{"compound": "WPSb(010) surface", "space_group": "Cmc2_1, No. 36", "system": "6.0 Å thick", "method": "r2SCAN+rVV10", "remark": "doubtful: it includes the strain energy of another functional's geometry", "γ_surf [J/m^2]": 1.12}